| Formula | Symmetry | Case | Method | Remark | Result |
|---|---|---|---|---|---|
| amorphous InZnO_x (In/Zn = 1/5) | - | O atom (bonded to 2 In and 2 Zn; 3.99 Å from the defect) at interstitial H (charge -1; as a hydroxyl; nearest metals Zn at 2.4 Å, Zn at 2.5 Å, In at 2.6 Å, Zn at 2.7 Å and In at 2.9 Å) | HSE06 on r²SCAN geometries | such values missed their lab check; a learned potential made the glass; it may ionize in a larger cell; metals trap two of the electrons, and in HSE06 such forms are almost never as stable as charge +1 | ¹⁷O quadrupole coupling C_Q (eQV_zz/h) 4.42 MHz |
| gas-phase reaction HfI3 → HfI2 + I | - | - | CCSD(T)//PBE0-D3(BJ) | not checked against measurements | bond dissociation enthalpy at 298 K 346.7 kJ/mol |
| detachment of acac from SiH in SiHOC(CH3)(CHC(CH3)(O))* on Ru(10-15), with both fragments remaining adsorbed | - | acac: acetylacetonate | harmonic transition-state theory on RPBE//rev-vdW-DF2 | the saddle has no imaginary mode on a rigid slab; a lower path, on which other bonds change too, may exist; the barrier may be far too high, as the path may not begin at the reactant's lowest pose; the saddle is mainly another motion than the bond's breaking | log10 of the reverse reaction rate per site in s⁻¹ at unit coverages and 300 °C -3.4 |
| gaseous ICl2⁺ | - | singlet, cation of: iodine dichloride | ωB97X-D3(BJ) | - | ZPVE 0.063 eV |
| amorphous In-Ga-Zn oxide (In:Ga:Zn = 2:1:1) | - | In atom (bonded to 5 O; 3.87 Å from the defect) at interstitial H (charge -1; as H on metal; nearest metals Zn at 1.5 Å, Ga at 2.1 Å, In at 2.6 Å, In at 3.2 Å and Ga at 3.5 Å) | DFT (r2SCAN) | such values missed their lab check, which had only other elements; a learned potential made the glass; usually not the lowest form at this charge | ¹¹⁵In NMR quadrupolar coupling parameter C_Q -174 MHz; quadrupolar asymmetry 0.40 |
| GaInO4Zn | R3m, rhombohedral | vanadium-for-indium substitution, each chemical potential set to the energy per atom of the pure element | hybrid DFT (HSE06) | a hybrid suits this metal reservoir poorly; not checked against measurements | formation energy ΔEf with the Fermi level at the center of the bandgap -2.92 eV; q minimizing the formation energy E_f(q) at EF = Eg/2 above the VBM 1 e; energy of formation for net charge +2 with the electron chemical potential at the VBM -5.43 eV; energy of formation for net charge +1 with the electron chemical potential at the VBM -4.43 eV; energy of formation for net charge 0 with the electron chemical potential at the VBM -2.51 eV |
| gas-phase reaction Hf(NMe2)3 → Hf(NMe2)2 + NMe2 | - | - | ωB97M(2)//PBE0-D3(BJ) | not checked against measurements | bond dissociation enthalpy at 298 K 358.8 kJ/mol |
| aqueous HF/acetic acid etch step that breaks the Si-O bond of the SiO2 model cluster Si(OH)3-OSi(OH)3 | - | with 3 extra water molecules treated explicitly, 1 mol L⁻¹ preassembled etchant, via an associative pathway | r²SCAN-D4/SMD//B3LYP-D4 | this method missed its lab check | ΔG‡(25 °C, largest rise from reactants or any earlier minimum) 39.0 kJ/mol; log10 of the per-bond transition state theory rate in s⁻¹ at 25 °C with 1 M preformed etchant complex 6.0 |